amorphous InGaZnO4 quenched at 3 K/ps, In atom (neighbours O at 2.03, 2.11 and 2.18 Å; H at 1.77 Å; nearest metal In at 3.06 Å; 1.77 Å from the defect) at an O vacancy holding one H (charge 0; as H on metal; the missing O was bonded to 3 In; nearest metals In at 2.1 Å, In at 2.1 Å, In at 2.2 Å, Zn at 2.9 Å and Ga at 3.5 Å) / HSE06 on r²SCAN geometries (remark: not checked against measurements; a learned potential made the glass; it may ionize in a larger cell; this method's Ga and In couplings were 30 to 70% too small in two measured radicals; the isotropic part lacks core polarization; this form is never the stable one in HSE06) / Fermi contact term for ¹¹⁵In: 468 MHz / principal hyperfine parameter Aii of ¹¹⁵In (smallest in magnitude): 429 MHz / intermediate-magnitude principal value of the ¹¹⁵In hyperfine tensor: 432 MHz / ¹¹⁵In hyperfine coupling tensor principal component (largest in magnitude): 542 MHz